According to r2SCAN+rVV10, the reaction La-O + H2 → La-H + H-O of one molecule with one La-O bond in non-crystalline La2Si2O7 (reaction at one typical 2.53 Å bond, where the attacked La has 8 O ligands and the departing O binds 4 La at 93°, 103° and 111° to that bond) (remark: this method missed its lab check on reaction energies; a learned potential made the glass; other bonds change too; the search is unsure in glasses with a metal; counted from a lower form of the glass) has a reaction energy (from the free gas and the empty glass, negative if favourable) of 1.79 eV.